First-principles data

ScHf2Ga3 (Imm2) / r²SCAN / formation enthalpy: -0.6 eV atom⁻¹
Li$_{2}$HfN$_{2}$ (No. 164), bands: hse06, direction: fastest, kelvin: 300, field: 100, length: 50, alpha: 0.91 / ensemble Monte Carlo (on r2SCAN's valleys corrected by HSE06, with an input set by hand) (remark: with an input chosen by hand) / maximum electron drift velocity: 1.25 10⁷ cm/s / electric field to reach 90% of the maximum electron drift velocity: 770 kV/cm / (v$_{peak}$ − v$_{d}$(2E_peak))/v$_{peak}$ for electrons: 11 % / electron drift velocity v$_{d}$ at E = 100 kV/cm: 0.45 10⁷ cm/s / average electron energy at 100 kV/cm: 0.046 eV / electron ⟨v⟩ over the first 50 nm travelled at F = 100 kV/cm: 0.44 10⁷ cm/s
LaScZn$_{4}$ (No. 191) / r2SCAN, with independent particles / 193 nm k value of the film: 2.24 / n (film, λ = 193 nm): 0.89 / film thickness required to reach an optical density of 3 at 193 nm: 51 nm
CuZn$_{3}$InS$_{5}$ (No. 1) / r2SCANh / net magnetization: 0.0 μ_B/atom
Mg3TcN4 (Pmn21) / G0W0 from r2SCAN / excited-electron lifetime at 2 eV from one-shot GW: 1.2 fs / G0W0 electron inelastic mean free path at 2 eV: 0.2 nm / G0W0 electron inelastic mean free path at 5 eV: 0.5 nm
AuNTi3 (Pm-3m) / r²SCAN / formation enthalpy: -1.1 eV atom⁻¹
KZnAs (No. 194) / r2SCAN+rVV10 / lattice thermal conductivity along the a axis at 300 K from the Boltzmann transport equation with r2SCAN: 5.77 W m⁻¹ K⁻¹ / κ$_{ph}$(300 K) parallel to b from the Peierls–Boltzmann equation at the r²SCAN level: 5.77 W m⁻¹ K⁻¹ / κ$_{ph}$ ∥ c (300 K, BTE, r2SCAN): 1.62 W m⁻¹ K⁻¹ / Λ$_{50}$ at 300 K (phonon BTE, r2SCAN): 26.4 nm / directionally averaged lattice thermal conductivity κ$_{l}$ at 300 K for a monoisotopic composition (Peierls–Boltzmann equation, r2SCAN): 4.47 W m⁻¹ K⁻¹ / four-phonon scattering fraction for heat-carrying modes at 300 K from the Boltzmann transport equation with r2SCAN: 15.2 %
CoPd (No. 63) / r²SCAN / density: 10.46 g/cc / decomposition energy ΔE$_{d}$ (compound minus competing phases): 50 meV per atom / cohesive energy: 4.38 eV atom⁻¹ / DOS at the Fermi level: 0.59 per eV per atom
ordered Hg$_{0.4}$Cd$_{0.4}$Zn$_{0.2}$Te (No. 119) / G0W0 from r2SCAN (with r2SCAN's spin-orbit coupling added) / minimum vertical band gap from one-shot GW with spin-orbit coupling: 0.65 eV / computed energy difference between the lowest direct and fundamental quasiparticle gaps (G₀W₀ including spin–orbit coupling): 0.00 eV
ScPt$_{2}$In$_{2}$ (No. 59) / r²SCAN / modulus of rigidity (G): 36 GPa / Young's modulus (Y): 99 GPa
Ca2HgZnS4 (I-4) / harmonic phonons in HSE06 (as a correction to r2SCAN's) / first moment of the normalized HSE06 phonon DOS: 181 cm-1 / ZPE (HSE06): 33.7 meV per atom / HSE06-calculated lowest vibrational frequency among modes that double the unit cell (negative for an unstable mode): 30 cm-1 / highest phonon wavenumber from the HSE06 hybrid functional: 334 cm-1 / 1D u$_{rms}$ (Zn, 0 K, HSE06): 0.05068 angstrom
Ni2PtGa (P4/mmm), (111) surface / r²SCAN / E$_{vac}$ − E$_{F}$: 4.9 eV